DFT results

Within hybrid DFT (HSE06), BaSrRh2O6 (P3m1, #156) is found to have a density of states within about 0.2 eV of the Fermi energy of 0.229 states/eV per atom.
Within WC, Ge2SbTe2Se (Pm, #6) is found to have a density of states within about 0.4 eV of the Fermi energy of 0.244 states/eV per atom.
NbPd6Cu (Cmmm) (Cmmm order) was studied in DFT (r2SCAN), where its calculated Eg equals 0.00 eV.
ScHf2VC4 (P2/m, #10) (lattice parameters set to ScHf2TaC4 values) was studied in DFT (r2SCAN), where its average nearest-neighbor distance ⟨dNN⟩ equals 2.257 Å and its average distance from the V site to its 6 nearest neighbors equals 2.232 Å.
Li4YSc3Te8 (C2/m) was studied in DFT (PBEsol), where its minimum optical phonon frequency ω_min at the Γ point (imaginary modes negative) equals 48.28 cm-1.
cubic KNbO3 (-1% uniaxial strain parallel to [001]) was studied in hybrid DFT (HSE06), where its onset of the high-absorption region (α ≥ 10/μm) equals 3.740 eV, its R at 589 nm equals 15.03 %, its RI at 589 nm equals 2.266, its optical extinction coefficient at a wavelength of 589 nm equals 0.000 and its RI at 193 nm equals 2.145. In experiments on unstrained KNbO3 (Amm2), the refractive index is 2.33 (at 633 nm).
Within hybrid DFT (HSE06), Cs4CdIn2Cl12 (R-3m, #166) is found to have an enthalpy of formation of -1.64 eV/atom.
Within vdW-DF2, VTe2 (P6_3mc, #186) (under biaxial strain of +2.25% in the (0001) plane) is found to have a density of states within about 0.2 eV of the Fermi energy of 0.856 states/eV per atom, a spin polarisation near the Fermi level of 77.34 % and a highest spin magnetic moment among all atomic sites of 1.541 μB.
Within B3LYP, OF2 (I4_1/amd, #141) (pressure: 0.5 GPa) is found to have a calculated minimum direct energy gap of 5.611 eV.
Within DFT (r2SCAN), MnBPb (P2_1/m, #11) is found to have a density of states within about 0.2 eV of the Fermi energy of 0.397 states/eV per atom, a spin polarisation near the Fermi level of -4.69 % and a highest spin magnetic moment among all atomic sites of 3.700 μB.
Within DFT (PBEsol), LiBaTeF (P4/nmm, #129) is found to have a calculated Eg of 2.53 eV.
Cs3Rb2CuSbP (R3m, #160) was studied in PBEsol+D3(BJ), where its mh* (harmonic average over directions) equals 1.058 m_0.